Calculated properties

| compound | symmetry | case | method | surface energy per unit area [J/m²] |
|---|---|---|---|---|
| HgZn3S4 | Cm | (010) surface, 5.9 Å film | GGA-PBE | 0.30 |